DFT results

PBEsol run on Ta2Mo2GeSi (P4mm) finished: volume per atom = 15.7 Å³ per atom
HISS run on AgSbSn (Amm2) finished: calculated bandgap = 0.00 eV
BLYP run on CaCu2GeSi (I4mm) finished: volume per atom = 18.1 Å³ per atom
PET-OMat-S (machine-learned potential) run on CaCuGaAl2 (I4mm) finished: B0 = 68 GPa